Formula & Space group & Case & Method & Remark & Surface energy σ [J m-2] \\
\hline
BiGaO3 & Pmc21 & (010) surface, 5.9 Å film & DFT-r2SCAN & - & 1.1 \\
PtAl4Si & R-3m & (10-10) surface, 7.3 Å film & optB88-vdW & doubtful: it includes the strain energy of another functional's geometry & 1.2 \\
(010)-oriented orthorhombic MoWGe2Si2 surface & Amm2, No. 38 & 9.2 Å thick film & DFT-r2SCAN & - & 2.0 \\
(001)-oriented monoclinic Cu2AuPd2 surface & C2/m, No. 12 & 4.3 Å thick film & EAM (force field) & - & 1.8 \\
(110)-oriented monoclinic Mo4W3Nb4 surface & C2/m, No. 12 & 4.4 Å thick film & DFT-PBEsol & - & 3.1 \\
Cd4HgSeTe4 & Cm & (010) surface, 6.8 Å film & r2SCAN+SOC & doubtful: it includes the strain energy of another functional's geometry & 0.3 \\
(11-20)-oriented rhombohedral InScS2 surface & R-3m, No. 166 & 5.5 Å thick film & DFT-PBEsol & - & 0.8 \\
(11-20)-oriented rhombohedral CuNi3 surface & R-3m, No. 166 & 7.4 Å thick film & DFT-r2SCAN & doubtful: it includes the strain energy of another functional's geometry & 2.3 \\
(110)-oriented tetragonal Mo3Nb5 surface & P4/mmm, No. 123 & 4.5 Å thick film & DFT-PBEsol & - & 2.7 \\
(010)-oriented monoclinic RhAsTe surface & P21/c, No. 14 & 12.3 Å thick film & DFT-r2SCAN & - & 1.0 \\
Li4ZnN2 & R-3m & (11-20) surface, 5.4 Å film & DFT-PBEsol & - & 0.9 \\
(10-10)-oriented hexagonal Ni2YGe surface & P63/mmc, No. 194 & 10.5 Å thick film & DFT-HSE06 & doubtful: it includes the strain energy of another functional's geometry & 1.9 \\
(100)-oriented tetragonal VMoTiO6 surface & P42nm, No. 102 & 9.4 Å thick film & MACE-MPA-0 (machine-learned potential) & - & 0.7 \\
(110)-oriented tetragonal Sn2InSb surface & I-42d, No. 122 & 9.3 Å thick film & DFT-PBEsol & - & 0.5 \\
Ag2Al & C2/c & (100) surface, 10.6 Å film & DFT-PBEsol & - & 1.2 \\
(11-20)-oriented hexagonal Pd3Pt surface & P-6m2, No. 187 & 6.8 Å thick film & r2SCAN+D3(BJ)+SOC & doubtful: it includes the strain energy of another functional's geometry & 2.3 \\